Computed values

Within r2SCAN+rVV10, K₂Ti₅O₈N₂ in C2/m is found to have a modulus of rigidity (G) of 43 GPa and an elastic modulus of 114 GPa.
LuCuS2 in Pnma was studied in r2SCAN, where its modulus of rigidity (G) equals 38 GPa and its elastic modulus equals 98 GPa.
Within r2SCAN, CoNiBe₃ in P4/mmm is found to have a modulus of rigidity (G) of 136.3 GPa and an elastic modulus of 329 GPa.
SmNi₃Sn₂ in P6/mmm was studied in PBE, where its modulus of rigidity (G) equals 35 GPa and its elastic modulus equals 96 GPa.
CaF2-type cobalt disilicide was studied in r2SCAN, where its modulus of rigidity (G) equals 80 GPa and its elastic modulus equals 211 GPa. Experiment gives it a Young's modulus of 160 GPa.
Within PBE, GdMgPt₂ in P6₃/mmc is found to have a modulus of rigidity (G) of 40.5 GPa and an elastic modulus of 108 GPa.
Within r2SCAN, NaSnN in P6₃mc is found to have a modulus of rigidity (G) of 25 GPa and an elastic modulus of 65 GPa.
Within r2SCAN, CaAuAs in P63/mmc is found to have a modulus of rigidity (G) of 32 GPa and an elastic modulus of 83 GPa.
Sc₂Bi in P6₃/mmc (spin polarization neglected) was studied in r2SCAN, where its modulus of rigidity (G) equals 21 GPa and its elastic modulus equals 57 GPa.
Within r2SCAN, MnPtF6 in R-3 is found to have a modulus of rigidity (G) of 22 GPa and an elastic modulus of 52 GPa.
CeB₆ (cerium hexaboride) in Pm3̄m (spin polarization neglected) was studied in PBE, where its modulus of rigidity (G) equals 115 GPa and its elastic modulus equals 283 GPa.
CaGeB3 in P2/m was studied in PBE, where its modulus of rigidity (G) equals 62 GPa and its elastic modulus equals 154 GPa.
LiIr in P6₃/mmc was studied in r2SCAN, where its modulus of rigidity (G) equals 65 GPa and its elastic modulus equals 171 GPa.
Within r2SCAN+rVV10, Cs₂WO₄ (cesium tungstate) in C2/m is found to have a modulus of rigidity (G) of 9.3 GPa and an elastic modulus of 24.8 GPa.
Within PBE, rosiaite-type lead metaantimonate is found to have a modulus of rigidity (G) of 43 GPa and an elastic modulus of 111 GPa.
Within r2SCAN+rVV10, CsMgBr₃ (cesium magnesium bromide) in P6₃/mmc is found to have a modulus of rigidity (G) of 8.4 GPa and an elastic modulus of 22 GPa.
Within r2SCAN+rVV10, Na₂GeSe₃ in Cc is found to have a modulus of rigidity (G) of 6 GPa and an elastic modulus of 17 GPa.
ilmenite-type ZnGeO3 in R-3 was studied in r2SCAN, where its modulus of rigidity (G) equals 62.7 GPa and its elastic modulus equals 170 GPa.
Within r2SCAN, LiAlO₂ (lithium aluminate) in C2/m is found to have a modulus of rigidity (G) of 142.8 GPa and an elastic modulus of 336 GPa.
Within PBE, NdZrB2S in P3m1 is found to have a modulus of rigidity (G) of 107 GPa and an elastic modulus of 256 GPa.
Within r2SCAN+U, cubic strontium nickel tungstate in Fm3̄m is found to have a modulus of rigidity (G) of 84 GPa and an elastic modulus of 215 GPa.
Within PBE, Ni3ZnC in Pm-3m is found to have a modulus of rigidity (G) of 59 GPa and an elastic modulus of 161 GPa.
RbAuSeS in Cmmm was studied in r2SCAN+rVV10, where its modulus of rigidity (G) equals 15 GPa and its elastic modulus equals 38 GPa.
Within r2SCAN, Ir2B3 in Cm (no spin) is found to have a modulus of rigidity (G) of 78 GPa and an elastic modulus of 213 GPa.